At the DLPNO-CCSD(T)/CBS//B3LYP-D4 plus ωB97M-V/SMD solvation level, H$_3$O⁺-mediated Si–Ge bond hydrolysis in SiH$_2$(OH)–GeH$_3$ (SiGe cluster model) in aqueous solution (1 M etchant, +3 explicit H2O, direct reaction, no adduct formed) (remark: this method missed its lab check; probably too high, as the hydronium must stay beside the bond; ωB97M-V's barriers for Ge and SiGe are far above those from measured etch rates) shows a largest free energy barrier at 25 °C measured from the reactants or any preceding minimum of 140.4 kJ mol⁻¹ and a log10(k$_{Eyring}$/s⁻¹) per bond at 25 °C with 1 mol/L etchant of -11.8.

At the PBE0-D3(BJ)/SMD//B3LYP-D4 level, aqueous H$_3$PO$_4$ cleavage of the Si-O bond of SiF$_2$-O in a SiF$_2$O(SiH$_2$O)$_3$ ring cluster for SiO$_2$ (3 extra explicit H2O, [etchant] = 1 M, associative alternative to the lowest pathway found) (remark: this method missed its lab check) shows a largest free energy barrier at 25 °C measured from the reactants or any preceding minimum of 53.6 kJ mol⁻¹.

At the LC-ωPBE-D3(BJ)/SMD//B3LYP-D4 level, Si-N bond breaking by H2O (H$_3$PO$_4$-assisted, aqueous, Si3N4 cluster model SiF$_3$-NHSi(NH$_2$)$_3$) (3 extra explicit H2O, [etchant] = 1 M, associative alternative to the lowest pathway found) (remark: this method missed its lab check; ωB97M-V's Si-N barriers are far below those from measured etch rates) shows a largest free energy barrier at 25 °C measured from the reactants or any preceding minimum of 26.2 kJ mol⁻¹.

At the ωB97M-V/SMD//B3LYP-D4 level, the aqueous cleavage of the Si-O bond of Si(OH)3-OC(O)CH3 (a cluster model of deposited SiO2) by OH⁻ (3 further explicit waters, etchant at 1 mol/L, an alternative to the lowest path found, associative path) (remark: this method missed its lab check) shows a largest free energy barrier at 25 °C measured from the reactants or any preceding minimum of 56.0 kJ mol⁻¹.

At the r²SCAN-D4/SMD//B3LYP-D4 level, Si–O bond cleavage by HF in the low-k organosilicate cluster model Si(CH$_3$)(OH)$_2$-OSiH$_3$ in aqueous solution (1 further explicit water, etchant at 1 mol/L, associative path) (remark: this method missed its lab check) shows a largest free energy barrier at 25 °C measured from the reactants or any preceding minimum of 77.7 kJ mol⁻¹ and a log10(k$_{Eyring}$/s⁻¹) per bond at 25 °C with 1 mol/L etchant of -0.8.

According to PBE0-D3(BJ)/SMD//B3LYP-D4, the aqueous cleavage of the Si-C bond of SiF3-CH3 (a cluster model of a low-k organosilicate) by water (6 further explicit waters, in pure water, associative path) (remark: this method missed its lab check) has a largest free energy barrier at 25 °C measured from the reactants or any preceding minimum of 137.8 kJ mol⁻¹ and a log10(k$_{Eyring}$/s⁻¹) per bond at 25 °C in pure water of -11.3.

According to r²SCAN-D4/SMD//B3LYP-D4, the reaction of HF with Ti(OH)F$_2$–OTi(OH)$_3$ (model compound for TiO$_2$) that cleaves the Ti–O linkage in aqueous solution (alternative path (not the lowest found) with the incoming ligand adding to the metal first, 3 extra explicit waters, 1 M etchant) (remark: this method missed its lab check; the metal has fewer neighbors than in many solids, so may react far more easily than its film; the metal may hold too few waters; ωB97M-V's barriers on metals are below measured ones; forms with a further bridge, which can be much lower, were left out) has a largest free energy barrier at 25 °C measured from the reactants or any preceding minimum of 49.1 kJ mol⁻¹.

According to ωB97M-V/SMD//B3LYP-D4, the aqueous cleavage of the Al-O bond of AlCl2(H2O)-OAl(OH)2(H2O) (a cluster model of Al2O3) by water (3 further explicit waters, in pure water, hydrolysis) (remark: this method missed its lab check; the metal has fewer neighbors than in many solids, so may react far more easily than its film; the metal may hold too few waters; ωB97M-V's barriers on metals are below measured ones; forms with a further bridge, which can be much lower, were left out) has a largest free energy barrier at 25 °C measured from the reactants or any preceding minimum of 47.6 kJ mol⁻¹ and a log10(k$_{Eyring}$/s⁻¹) per bond at 25 °C in pure water of 4.5.

At the ωB97M-V/SMD//B3LYP-D4 level, the Al(OH)$_2$(H$_2$O)-PH$_2$ + H$_2$O$_2$ reaction in water (Al–P bond oxidation, cluster model of AlP) (microsolvated by 3 additional H2O, etchant at 1 M, multistep oxidative route, not the lowest identified) (remark: this method missed its lab check; probably too high, as this functional overestimates saddles with a long O-O bond; the metal has fewer neighbors than in many solids, so may react far more easily than its film; the metal may hold too few waters; ωB97M-V's barriers on metals are below measured ones) shows a largest free energy barrier at 25 °C measured from the reactants or any preceding minimum of 77.5 kJ mol⁻¹.

According to ωB97M-V/SMD//B3LYP-D4, the aqueous cleavage of the Si-C bond of Si(OH)-CH2 at a corner of the cage Si4(CH2)6, whose other corners bear H (a cluster model of SiC) by acid hydrolysis with H3O⁺ (3 additional explicit H₂O, etchant at 1 mol L⁻¹, alternative pathway (direct, no adduct) rather than the lowest found) (remark: this method missed its lab check; probably too high, as the hydronium must stay beside the bond) has a largest free energy barrier at 25 °C measured from the reactants or any preceding minimum of 166.3 kJ mol⁻¹.

According to LC-ωPBE-D3(BJ)/SMD//B3LYP-D4, the aqueous cleavage of the Si-N bond of Si(OPO(OH)2)(OH)2-NHSiH3 (a cluster model of nitride in phosphoric acid) by H3PO4 with H3O⁺ (microsolvated by 3 additional H2O, c(preassociated etchant) = 1 mol/L, competing associative path, not the lowest path found) (remark: this method missed its lab check; ωB97M-V's Si-N barriers are far below those from measured etch rates) has a largest free energy barrier at 25 °C measured from the reactants or any preceding minimum of 31.9 kJ mol⁻¹.

At the PBE0-D3(BJ)/SMD//B3LYP-D4 level, the wet-etch step in which HF and H$_3$O⁺ in water jointly break the Si-Ge bond of the SiGe cluster model SiH$_3$-GeH$_3$ (microsolvated by 3 additional H2O, c(preassociated etchant) = 1 mol/L, competing associative path, not the lowest path found) (remark: this method missed its lab check; ωB97M-V's barriers for Ge and SiGe are far above those from measured etch rates) shows a largest free energy barrier at 25 °C measured from the reactants or any preceding minimum of 128.8 kJ mol⁻¹.